Formula; Space group; System; Method; Total energy with respect to the NaCl-type structure [meV/atom]
strontium oxide; P63/mmc; starting from the P63/mmc structure; RPA@r2SCAN; 96.44